We ran DFT-r2SCAN on C interstitial at the Σ27 boundary joining (1 -4 1) and (-11 -4 5) planes of two bcc W grains, asymmetric, misorientation 35.4° (number 41 of 77 candidate sites, most stable first, ranked by a machine-learned force field, solute areal density 0.78 nm⁻²) and found that its closest C-W approach is 2.06 Å, its C solute Bader net charge is -1.64 e and its Voronoi volume of the C solute is 10.2 Å3.